InAl2N3 in Cc, no. 9, biaxially strained by -0.75% in the (010) plane by PBEsol => hole effective mass mh* harmonically averaged over directions 0.726 m0, strain-induced change in total energy 1.457 meV atom⁻¹, average in-plane stress (tensile positive) -2.491 GPa
Al8P3As5 in Pm, no. 6, uniaxial ε_[001] = -3.6%, ε⊥ = 0 by LDA => average electron effective mass 0.31 m0